Computed values

Task: estimate the Boltzmann equation in r2SCAN result for strontium aluminum oxide (SrAl$_4$O$_7$) (space group Pnma, #62).
Answer: proportion of κ$_L$ due to wave-like phonon tunnelling at 300 K (Boltzmann equation, r2SCAN) 28.60 % and mean phonon Γ/ω at 300 K (r2SCAN BTE) 2.72 %

Q: What does Boltzmann equation in r2SCAN give for GeMoO4 (space group I41md)?
A: The proportion of κ$_L$ due to wave-like phonon tunnelling at 300 K (Boltzmann equation, r2SCAN) is 2.38 % and the mean phonon Γ/ω at 300 K (r2SCAN BTE) is 1.15 %.

Q: What does Boltzmann equation in r2SCAN give for lanthanum mercury sulfide (La$_2$HgS$_4$) (space group C2/m, #12)?
A: The proportion of κ$_L$ due to wave-like phonon tunnelling at 300 K (Boltzmann equation, r2SCAN) is 5.08 %, the ratio of largest to smallest principal lattice thermal conductivity at 300 K from the phonon Boltzmann equation at the r²SCAN level is 1.67, the worst-direction phonon thermal conductivity k$_{ph}$ at 300 K (Boltzmann transport, r2SCAN) is 1.92 W m⁻¹ K⁻¹, the mean phonon Γ/ω at 300 K (r2SCAN BTE) is 2.14 % and the BTE-calculated mean phonon thermal conductivity κ$_{ph}$ at 300 K using the r²SCAN functional is 2.72 W m⁻¹ K⁻¹.

Q: What does Boltzmann equation in r2SCAN give for RbLuO2 (space group R-3m)?
A: The proportion of κ$_L$ due to wave-like phonon tunnelling at 300 K (Boltzmann equation, r2SCAN) is 1.55 %, the ratio of largest to smallest principal lattice thermal conductivity at 300 K from the phonon Boltzmann equation at the r²SCAN level is 2.23, the worst-direction phonon thermal conductivity k$_{ph}$ at 300 K (Boltzmann transport, r2SCAN) is 5.09 W m⁻¹ K⁻¹, the mean phonon Γ/ω at 300 K (r2SCAN BTE) is 1.78 % and the average lattice thermal conductivity at 300 K (r2SCAN) is 9.3 W m⁻¹ K⁻¹.

Task: estimate the Boltzmann equation in r2SCAN result for yttrium aluminum selenide (YAlSe$_3$) (space group Pm, #6).
Answer: proportion of κ$_L$ due to wave-like phonon tunnelling at 300 K (Boltzmann equation, r2SCAN) 7.00 %, ratio of largest to smallest principal lattice thermal conductivity at 300 K from the phonon Boltzmann equation at the r²SCAN level 4.28, worst-direction phonon thermal conductivity k$_{ph}$ at 300 K (Boltzmann transport, r2SCAN) 0.71 W m⁻¹ K⁻¹, mean phonon Γ/ω at 300 K (r2SCAN BTE) 3.30 % and average lattice thermal conductivity at 300 K (r2SCAN) 1.6 W m⁻¹ K⁻¹

Task: estimate the Boltzmann equation in r2SCAN result for SrSmAlO4 (space group I4mm).
Answer: proportion of κ$_L$ due to wave-like phonon tunnelling at 300 K (Boltzmann equation, r2SCAN) 5.94 %, ratio of largest to smallest principal lattice thermal conductivity at 300 K from the phonon Boltzmann equation at the r²SCAN level 1.28, smallest principal value of the lattice thermal conductivity tensor at 300 K calculated with the r²SCAN functional 6.03 W m⁻¹ K⁻¹, mean phonon Γ/ω at 300 K (r2SCAN BTE) 3.32 % and BTE-calculated mean phonon thermal conductivity κ$_{ph}$ at 300 K using the r²SCAN functional 7.14 W m⁻¹ K⁻¹

Q: What does Boltzmann equation in r2SCAN give for Lu2O2(O2) (space group C2/m)?
A: The proportion of κ$_L$ due to wave-like phonon tunnelling at 300 K (Boltzmann equation, r2SCAN) is 0.75 %, the ratio of largest to smallest principal lattice thermal conductivity at 300 K from the phonon Boltzmann equation at the r²SCAN level is 1.25, the worst-direction phonon thermal conductivity k$_{ph}$ at 300 K (Boltzmann transport, r2SCAN) is 18.12 W m⁻¹ K⁻¹, the mean phonon Γ/ω at 300 K (r2SCAN BTE) is 1.12 % and the average lattice thermal conductivity at 300 K (r2SCAN) is 20.8 W m⁻¹ K⁻¹.

Q: What does Boltzmann equation in r2SCAN+rVV10 give for InCdSbTe (space group R3m, #160)?
A: The proportion of κ$_L$ due to wave-like phonon tunnelling at 300 K (Boltzmann equation, r2SCAN) is 1.05 %, the κ$_{lat}$ anisotropy (most conductive over least conductive direction) at T = 300 K in r2SCAN with a dispersion correction is 1.05, the smallest principal value of the lattice thermal conductivity tensor at 300 K from r²SCAN with van der Waals interactions is 5.27 W m⁻¹ K⁻¹, the mean fractional phonon linewidth ⟨Γ/ω⟩ at T = 300 K from vdW-corrected r²SCAN is 1.9 % and the BTE-calculated mean phonon thermal conductivity κ$_{ph}$ at 300 K using the r²SCAN functional is 5.45 W m⁻¹ K⁻¹.

Q: What does Boltzmann equation in r2SCAN+rVV10 give for Zn$_4$Se$_3$S (space group R3m, #160)?
A: The proportion of κ$_L$ due to wave-like phonon tunnelling at 300 K (Boltzmann equation, r2SCAN) is 1.63 %, the ratio of largest to smallest principal lattice thermal conductivity at 300 K from the phonon Boltzmann equation at the r²SCAN level is 1.12, the worst-direction phonon thermal conductivity k$_{ph}$ at 300 K (Boltzmann transport, r2SCAN) is 14.90 W m⁻¹ K⁻¹, the mean phonon Γ/ω at 300 K (r2SCAN BTE) is 1.40 % and the BTE-calculated mean phonon thermal conductivity κ$_{ph}$ at 300 K using the r²SCAN functional is 16.08 W m⁻¹ K⁻¹.

Q: What does Boltzmann equation in r2SCAN give for Mg4Se3S (space group R3m)?
A: The proportion of κ$_L$ due to wave-like phonon tunnelling at 300 K (Boltzmann equation, r2SCAN) is 0.97 %, the ratio of largest to smallest principal lattice thermal conductivity at 300 K from the phonon Boltzmann equation at the r²SCAN level is 1.47, the worst-direction phonon thermal conductivity k$_{ph}$ at 300 K (Boltzmann transport, r2SCAN) is 12.90 W m⁻¹ K⁻¹, the mean phonon Γ/ω at 300 K (r2SCAN BTE) is 0.72 % and the average lattice thermal conductivity at 300 K (r2SCAN) is 16.95 W m⁻¹ K⁻¹.

Task: estimate the Boltzmann equation in r2SCAN result for TiYSbO$_6$ (space group P312, #149).
Answer: proportion of κ$_L$ due to wave-like phonon tunnelling at 300 K (Boltzmann equation, r2SCAN) 3.00 %, ratio of largest to smallest principal lattice thermal conductivity at 300 K from the phonon Boltzmann equation at the r²SCAN level 1.27, worst-direction phonon thermal conductivity k$_{ph}$ at 300 K (Boltzmann transport, r2SCAN) 7.43 W m⁻¹ K⁻¹, mean phonon Γ/ω at 300 K (r2SCAN BTE) 1.70 % and average lattice thermal conductivity at 300 K (r2SCAN) 8.76 W m⁻¹ K⁻¹

Q: What does Boltzmann equation in r2SCAN give for zinc aluminum sulfide (Zn$_3$Al$_2$S$_6$) (space group R3, #146)?
A: The proportion of κ$_L$ due to wave-like phonon tunnelling at 300 K (Boltzmann equation, r2SCAN) is 1.10 %, the ratio of largest to smallest principal lattice thermal conductivity at 300 K from the phonon Boltzmann equation at the r²SCAN level is 1.08, the worst-direction phonon thermal conductivity k$_{ph}$ at 300 K (Boltzmann transport, r2SCAN) is 10.70 W m⁻¹ K⁻¹, the mean phonon Γ/ω at 300 K (r2SCAN BTE) is 1.22 %, the BTE-calculated mean phonon thermal conductivity κ$_{ph}$ at 300 K using the r²SCAN functional is 11.27 W m⁻¹ K⁻¹ and the direction-averaged κ$_L$ (r2SCAN, 300 K, 20 nm grains) is 2.05 W m⁻¹ K⁻¹.

Q: What does Boltzmann equation in r2SCAN give for half-Heusler SnRhTa?
A: The proportion of κ$_L$ due to wave-like phonon tunnelling at 300 K (Boltzmann equation, r2SCAN) is 0.41 %, the ratio of largest to smallest principal lattice thermal conductivity at 300 K from the phonon Boltzmann equation at the r²SCAN level is 1.00, the worst-direction phonon thermal conductivity k$_{ph}$ at 300 K (Boltzmann transport, r2SCAN) is 19.16 W m⁻¹ K⁻¹, the mean phonon Γ/ω at 300 K (r2SCAN BTE) is 0.56 % and the BTE-calculated mean phonon thermal conductivity κ$_{ph}$ at 300 K using the r²SCAN functional is 19.16 W m⁻¹ K⁻¹.

Task: estimate the Boltzmann equation in r2SCAN result for BeCdGe2As4 (space group I-4).
Answer: proportion of κ$_L$ due to wave-like phonon tunnelling at 300 K (Boltzmann equation, r2SCAN) 0.32 %, ratio of largest to smallest principal lattice thermal conductivity at 300 K from the phonon Boltzmann equation at the r²SCAN level 1.26, worst-direction phonon thermal conductivity k$_{ph}$ at 300 K (Boltzmann transport, r2SCAN) 12.16 W m⁻¹ K⁻¹, mean phonon Γ/ω at 300 K (r2SCAN BTE) 0.56 % and average lattice thermal conductivity at 300 K (r2SCAN) 14.3 W m⁻¹ K⁻¹

Task: estimate the Boltzmann equation in r2SCAN result for silver indium gallium selenide (Ag$_2$InGaSe$_4$) (space group I-4, #82).
Answer: proportion of κ$_L$ due to wave-like phonon tunnelling at 300 K (Boltzmann equation, r2SCAN) 16.43 %, ratio of largest to smallest principal lattice thermal conductivity at 300 K from the phonon Boltzmann equation at the r²SCAN level 1.09, worst-direction phonon thermal conductivity k$_{ph}$ at 300 K (Boltzmann transport, r2SCAN) 0.64 W m⁻¹ K⁻¹, mean phonon Γ/ω at 300 K (r2SCAN BTE) 5.89 %, BTE-calculated mean phonon thermal conductivity κ$_{ph}$ at 300 K using the r²SCAN functional 0.68 W m⁻¹ K⁻¹ and direction-averaged κ$_L$ (r2SCAN, 300 K, 20 nm grains) 0.424 W m⁻¹ K⁻¹

Q: What does Boltzmann equation in r2SCAN give for strontium calcium oxide (SrCa$_4$O$_5$) (space group C2/m, #12)?
A: The proportion of κ$_L$ due to wave-like phonon tunnelling at 300 K (Boltzmann equation, r2SCAN) is 5.09 %, the ratio of largest to smallest principal lattice thermal conductivity at 300 K from the phonon Boltzmann equation at the r²SCAN level is 1.71, the smallest principal value of the lattice thermal conductivity tensor at 300 K calculated with the r²SCAN functional is 5.59 W m⁻¹ K⁻¹, the mean phonon Γ/ω at 300 K (r2SCAN BTE) is 1.93 % and the BTE-calculated mean phonon thermal conductivity κ$_{ph}$ at 300 K using the r²SCAN functional is 7.69 W m⁻¹ K⁻¹.